With r²SCAN+rVV10, we obtain for a short-circuited VN(001)/PbZr<sub>0.5</sub>Ti<sub>0.5</sub>O<sub>3</sub>(001)/VN(001) heterostructure with PbZr<sub>0.5</sub>Ti<sub>0.5</sub>O<sub>3</sub> in the tetragonal P4mm phase (17 cation planes thick, ending in PbO, ordered alloy, rock-salt VN strained to fit the film, abrupt single-domain model, planes counted from the interface that the polarization points away from) (remark: not checked against measurements) a polar cation–anion off-centring along the film normal in cation layer 1 of 0.61 Å, a polar cation–anion off-centring along the film normal in cation layer 2 of 0.40 Å, a polar cation–anion off-centring along the film normal in cation layer 3 of 0.52 Å, a polar cation–anion off-centring along the film normal in cation layer 4 of 0.38 Å, a polar cation–anion off-centring along the film normal in cation layer 5 of 0.52 Å and a polar cation–anion off-centring along the film normal in cation layer 6 of 0.38 Å.
Calculations on a defect pair of lithium replacing magnesium and sodium replacing magnesium in periclase (MgO) (most stable configuration of each charge state) with DD-r²SCAN (remark: the pair may not be bound; not checked against measurements) yield a P<sub>min</sub> (q = -2, E<sub>F</sub> at VBM), lowest principal value of the elastic dipole tensor P<sub>ij</sub> (P > 0 for expansion) of 7.8 eV, an intermediate principal value of the elastic dipole tensor (positive = expansive) for charge state -2, Fermi level at the VBM of 8.0 eV and a largest elastic dipole eigenvalue at charge -2, Fermi energy at the valence-band maximum (positive if the lattice expands) of 8.8 eV.
Calculations on the Si–O bond cleavage of SiH(CH<sub>3</sub>)<sub>2</sub>–OSiH<sub>3</sub> by the F⁻ anion in aqueous solution (cluster model of a silylated oxide or low-k dielectric film) (extra explicit waters: 3, etchant: 1 M, mechanism: associative) with DLPNO-CCSD(T)/CBS//B3LYP-D4 plus ωB97M-V/SMD solvation (remark: this method missed its lab check; the change with temperature is unreliable) yield a log₁₀(k<sub>TST</sub>/s⁻¹) per bond (80 °C, [etchant] = 1 M) of 0.3.
With RPBE//rev-vdW-DF2, we obtain for HCO on C<sub>6</sub>H<sub>6</sub>/Mo(321) at a precoverage of 1.2 C<sub>6</sub>H<sub>6</sub>/nm² (1.67 nm² surface supercell) (remark: the same calculation in rev-vdW-DF2 missed its lab check on clean surfaces; the clean surface's cell may differ in width) a shift in adsorption energy vs. the clean surface (positive if weaker) of 0.01 eV.
With LAK on r²SCAN geometries, we obtain for an O atom (bonded to 3 Ga at 1.83 to 1.87 Å) in In-Ga-O in the amorphous phase (In:Ga at. ratio 1:2) (defect-free, melt-quenched sample 7) (remark: such values missed their lab check; a learned potential made the glass) a ¹⁷O quadrupolar coupling constant C_Q of 5.07 MHz.
With r2SCAN meta-GGA, we obtain for IrO<sub>2</sub> in P4<sub>2</sub>/mnm, #136 (rutile structure, uniaxial tensile stress along [001]) (remark: run without spin, though a magnetic state lies lower at the highest stress; past the first instability in r2SCAN) a separation of the iridium–oxygen neighbours most extended by the load at 15% applied tensile strain of 2.143 Å, a separation of the iridium–oxygen neighbours most extended by the load at 17.5% applied tensile strain of 2.177 Å and a separation of the iridium–oxygen neighbours most extended by the load at 20% applied tensile strain of 2.212 Å.
Calculations on an O atom (neighbours Ga at 1.88 Å (which has 4 O), Zn at 2.01 Å (4 O), Zn at 2.03 Å (4 O), Zn at 2.03 Å (4 O)) in amorphous Ga-Zn oxide (Ga:Zn = 2:1) (defect-free, quenched sample 4) with LAK ΔSCF on r²SCAN geometries (remark: not checked against measurements; a learned potential made the glass) yield an O 1s chemical shift in binding energy, referenced to the average of all O sites in the defect-free film of 0.23 eV.
Calculations on the reaction Ti(CH3CH(CH3)O)2N* → Ti(CH3CH(CH3)O)N* + CH3CH(CH3)O* on N/Ti-terminated TiN(100) with rev-vdW-DF2 (remark: this method puts whole depositions too far uphill) yield a reaction energy with each species adsorbed separately of 1.47 eV.
Calculations on an extra Na atom in amorphous Pd80Si20 (relaxed from the largest voids, mean over sites) with PBEsol on r²SCAN geometries (remark: not checked against measurements; a learned potential made the glass) yield a heat of solution relative to bulk Na of 0.79 eV and a solution energy at the saddle point of the lowest-barrier hop, relative to bulk Na of 1.75 eV.
With HSE06 hybrid DFT, we obtain for a defect pair of aluminum replacing zirconium and scandium replacing zirconium in monoclinic ZrO<sub>2</sub> in P2<sub>1</sub>/c, #14 (charge -1, spin 1/2, about C1 symmetry, nucleus: Al with 6 O at 1.86 to 2.05 Å, part of the defect, 2.05 Å from the atom with the most spin) (remark: this charge is never the stable one; the isotropic part lacks core polarization) a smallest-magnitude principal value of the ²⁷Al hyperfine tensor of -16.8 MHz, an intermediate-magnitude principal value of the ²⁷Al hyperfine tensor of -19.6 MHz and a largest-magnitude principal value of the ²⁷Al hyperfine tensor of -19.6 MHz.
With HSE06 hybrid DFT, we obtain for Te on O's site in alpha-quartz SiO2 in P3221 (charge +1, spin 1/2, about C1 symmetry, nucleus: O with 2 Si at 1.63 Å, 3.11 Å from the atom with the most spin) a principal component of A(¹⁷O) with the smallest absolute value of -22.6 MHz, a ¹⁷O A-tensor eigenvalue of intermediate magnitude of -22.7 MHz, a largest-magnitude principal value of the ¹⁷O hyperfine tensor of -38.0 MHz and an A<sub>iso</sub>^core(¹⁷O) of 3.65 MHz.
With PBEsol ΔSCF on r²SCAN+rVV10 geometries, we obtain for a C atom (in C12H13Ru; bonded to 2 C and Ru, and to Ru of the surface) of reacted (benzene)(1,3-cyclohexadiene)ruthenium (split into C12H13Ru (on Al and Ru) and H (on Ru)) on RuAl(110) (clean surface) (surface coverage 1.00 nm⁻²) (remark: not checked against measurements; other products may be lower) a core-level C 1s binding-energy shift (relative to C bonded to H, 2 C and Ru in gaseous Ru(C6H6)(chd), C-C 1.42 to 1.43 Å, C-Ru 2.13 Å, after adding the adsorbate-free surface's work function) of -0.68 eV.
Calculations on the cleavage of the Zn–Se bond by HCl in water for the Zn(OH)(H<sub>2</sub>O)<sub>2</sub>-SeH cluster model of ZnSe (microsolvated by 3 additional H2O, c(preassociated etchant) = 1 mol/L, entering ligand first adds to the metal center) with ωB97M-V/C-PCM//B3LYP-D4 (remark: this method missed its lab check; the change with temperature is unreliable; the metal has fewer neighbors than in many solids, so may react far more easily than its film; the metal may hold too few waters; ωB97M-V's barriers on metals are below measured ones) yield a log10 of the per-bond transition state theory rate in s⁻¹ at 80 °C with 1 M preformed etchant complex of 4.0.
With rev-vdW-DF2//r²SCAN+rVV10, we obtain for the etch step (*As)2(*AsH)InF → the surface without it + InF(g) (InF leaving; once the site has reacted with 1 HF) on InAs(110) at zero adsorbate coverage (surface unit cell of 1.57 nm²) (remark: not checked against measurements) a ΔE to the separated products of 1.75 eV and a desorption energy (E<sub>des</sub>) of the gas-phase product of 0.74 eV.
Calculations on a defect pair of niobium replacing hafnium and scandium replacing hafnium in m-HfO<sub>2</sub> (charge +1, spin 1/2, about C1 symmetry, nucleus: O with 2 Hf at 2.15 to 2.23 Å and 1 Sc at 2.19 Å, with the most spin) with r²SCAN on HSE06 geometries (remark: in a test radical the isotropic part was over 25% off the all-electron value) yield a ¹⁷O Fermi contact term of -80.7 MHz and a ¹⁷O dipolar hyperfine coupling T (A∥ = a<sub>iso</sub> + 2T) of -103 MHz.
With rev-vdW-DF2, we obtain for the Pd_Ru defect 0.3 Å below the Ru(10-11) surface (remark: this method missed its lab check on pure metals) a substitution energy E<sub>sub</sub> (Pd on the Ru site, elemental solid reference states) of -0.34 eV and a solute segregation energy (zero at the corresponding site 4.4 Å deep, negative where this site is more stable) of -0.85 eV.
Calculations on the band of the C-C stretch of CH3 bonded to C (mixed with the N-C stretch of CH2 bonded to C and N; N-C stretch of CH3 bonded to N; the 2nd highest in wavenumber of 3 such; one mode per cell) at the reacting site after the step Hf(NEtMe)4 → Hf(NEtMe)3* + NEtMe* on pristine Si(100) in the p(2×2) asymmetric-dimer structure (1.2 nm² supercell) with r²SCAN+rVV10 (remark: not checked against measurements; the product may have lower forms) yield an IR intensity per cell with the field normal to the surface of 6.2 km/mol.
With r2SCAN meta-GGA, we obtain for Be-doped SiGe (F-43m, 7.3×10²⁰ cm⁻³, 3.12% of Ge sites substituted) (ordered alloy, periodically repeated neutral dopants, lattice constants fixed at the undoped r2SCAN values) (remark: the same calculation in HSE06 missed its lab check) a relative spin-orbit correction to the hole conductivity mass (host bands held rigid, equal hole density) of 5 %.
With r2SCAN meta-GGA, we obtain for a freestanding 1.13-nm-thick (101)-oriented thin film of W<sub>2</sub>N in I4<sub>1</sub>/amd, #141 (18-atomic-layer slab, W-terminated on both sides, each cut 0.94 Å above the next N/W layer, transport along [010] at 300 K) (remark: not checked against measurements; magnetic here, unlike the bulk, perhaps spuriously; functionals differ widely on its moments) a ballistic conductance normalised to width of 6.32 G₀/nm, an area-normalized ballistic conductance of 0.433 ×10¹⁵ S/m², a ballistic conductance per area normalized to the bulk value of 0.493, a ratio of electrical conductivity to that of the bulk for a common constant relaxation time of 0.309 and a G↑/(G↑ + G↓) in the ballistic limit (↑ = majority spin) of 47 %.
Calculations on an O atom (bonded to 1 Ga and 3 Zn; to 1 Ga and 2 Zn without the defect; 3.87 Å from the defect) at interstitial H (charge -1; as a hydroxyl; nearest metals Zn at 2.4 Å, Zn at 2.5 Å, Zn at 2.6 Å, Zn at 2.6 Å and Ga at 3.2 Å) in amorphous Ga-Zn oxide (Ga:Zn = 1:2) with LAK on r²SCAN geometries (remark: such values missed their lab check; a learned potential made the glass; metals trap two of the electrons, and in HSE06 such forms are almost never as stable as charge +1; includes a lasting rearrangement of the glass) yield a ¹⁷O quadrupolar coupling constant C_Q of -2.37 MHz.
Calculations on gaseous ScH(NEtMe)2 (name: bis(ethylmethylamido)hydridoscandium) with G0W0@ωB97X-D3(BJ)//ωB97X-D3(BJ) (remark: not checked against measurements) yield an E<sub>B</sub> of occupied level 1 (numbered from the HOMO, degenerate levels grouped) of 8.1 eV, an E<sub>B</sub> of occupied level 2 (numbered from the HOMO, degenerate levels grouped) of 8.3 eV, an E<sub>B</sub> of occupied level 3 (numbered from the HOMO, degenerate levels grouped) of 9.2 eV, an E<sub>B</sub> of occupied level 4 (numbered from the HOMO, degenerate levels grouped) of 10.7 eV, an E<sub>B</sub> of occupied level 5 (numbered from the HOMO, degenerate levels grouped) of 12.3 eV and an E<sub>B</sub> of occupied level 6 (numbered from the HOMO, degenerate levels grouped) of 12.5 eV.
With ωB97M-V//ωB97X-D3(BJ), we obtain for the oxidative addition of HBr to Ir(acac)(CO)<sub>2</sub> to form IrH(acac)Br(CO)<sub>2</sub> in the gas phase (acac: acetylacetonate) (remark: this method missed its lab check on activation energies) a 298 K activation enthalpy for the singlet channel measured from the separated-reactant asymptote of 50.5 kJ/mol.
Calculations on substitutional platinum in cubic diamond (C) (charge -2, spin 1, about C3v symmetry, nucleus: C with 4 C at 1.51 to 1.56 Å, 3.86 Å from the atom with the most spin, mean of 3 alike) with r²SCAN on HSE06 geometries (remark: the ground state is unsure) yield a net spin within the atom's Voronoi cell of 0.010 electrons.
Calculations on the O PKA in InGaZnO<sub>4</sub> (layered Ga/Zn-ordered phase, axes b < a < c, first shell 2 Ga and 2 Zn, N = 182, 0 K, initial velocity along [0.39 -1 -0.17], 62° from the nearest neighbour bond, O atom 4.2 Å along the track at 0.5 Å impact parameter, one trajectory, recoil energy 14.3 eV) with PBEsol on r²SCAN geometries (remark: not checked against measurements; may be off, as a trajectory didn't conserve energy well; may depend on the k-points and the cell's size) yield an excess potential energy ΔE<sub>pot</sub> over the pristine lattice at the trajectory's highest-energy snapshot of 9.89 eV.
Calculations on Mo on Si's site in NiSi2 in Fm-3m (rich limits set by the pure elements or spontaneous vacancies, ignoring other compounds) with PBEsol on r²SCAN geometries (remark: not checked against measurements) yield a solution energy of Mo under Ni-rich conditions, relative to bulk Mo of 0.64 eV and a solution energy of Mo under Si-rich conditions, relative to bulk Mo of 1.32 eV.
With LAK on r²SCAN geometries, we obtain for an O atom (bonded to 2 In and 2 Ga; 3.19 Å from the defect) at interstitial H (charge -1; as a hydroxyl; nearest metals In at 2.3 Å, Ga at 2.5 Å, Ga at 2.6 Å, Ga at 2.7 Å and Zn at 3.0 Å) in a-In–Ga–Zn–O with cation ratio In:Ga:Zn = 2:3:1 (remark: such values missed their lab check; a learned potential made the glass; metals trap two of the electrons, and in HSE06 such forms are almost never as stable as charge +1; includes a lasting rearrangement of the glass) a ¹⁷O quadrupolar coupling constant C_Q of 2.71 MHz.
With PBEsol on rescaled r²SCAN geometries, we obtain for interstitial F in PtAl2 in Fm-3m (under 1 bar of F2, if no compound forms) (remark: not checked against measurements; the lowest interstitial has a host atom off its site, which may take a high barrier to reach; in the undisturbed crystal it would dissolve less, bind to vacancies more strongly and perhaps move faster; beyond the dilute limit, so only a formal value) a log10 of the fluorine solubility (atoms per host atom) at 100 °C of 26.3, a log10 of the fluorine solubility (atoms per host atom) at 400 °C of 13.2 and a log10 of the fluorine solubility (atoms per host atom) at 800 °C of 7.2.
With rev-vdW-DF2//r²SCAN+rVV10, we obtain for the etch step (*Ge)GeBr3 + Br(g) → *Ge• + GeBr4(g) (Br• breaking the last Ge-Ge back bond; once the site has reacted with 2 HBr) on Ge(111) with one H on each top Ge atom (surface unit cell of 1.25 nm²) (remark: r2SCAN+rVV10 missed its lab check on barriers; a barrierless path may exist; its electronic state is in doubt; semilocal DFT tends to lower or remove radicals' barriers; without the halogen atom's spin-orbit coupling) an E<sub>TS</sub> − E<sub>separated</sub> reactants of -0.14 eV.
With B2GP-PLYP-D3(BJ)//ωB97X-D3(BJ), we obtain for gaseous V(NCO)4⁻ (triplet, anion of: tetrakis(isocyanato)vanadium) (remark: the singlet is spin-contaminated, so the true gap is probably about twice this) a singlet–triplet electronic energy gap (E<sub>S</sub> − E<sub>T</sub>) of 0.58 eV.
With r²SCAN+rVV10, we obtain for a freestanding (011)-oriented antipolar Pbca Hf<sub>0.5</sub>Zr<sub>0.5</sub>O<sub>2</sub> thin film with a thickness of 8 cation layers (indices based on a 10.0 × 5.2 × 5.1 Å unit cell, layered Hf/Zr ordering, 3 adsorbed H<sub>2</sub>O per face, 73 Å² surface cell) (remark: not checked against measurements; sensitive to the arrangement of H) an interlayer spacing between cation layers 7 and 8 (numbered from the surface with the higher vacuum level) of 1.745 Å.
With LAK on r²SCAN geometries, we obtain for an O atom (bonded to 4 In; 2.46 Å from the defect) at interstitial H (charge -1; as H on metal; nearest metals In at 1.9 Å, In at 2.0 Å, In at 2.9 Å, In at 3.3 Å and In at 3.4 Å) in non-crystalline In<sub>2</sub>O<sub>3</sub> (remark: such values missed their lab check; a learned potential made the glass; the structure isn't a minimum in HSE06; usually not the lowest form at this charge) a ¹⁷O quadrupolar coupling constant C_Q of 1.77 MHz.
Calculations on palladium replacing silicon in TiSi<sub>2</sub> in Cmcm, #63 (most favorable crystallographically distinct site) with RPBE on r²SCAN geometries (remark: not checked against measurements) yield a Pd impurity formation energy, referenced to bulk Pd and bulk Si of -0.68 eV.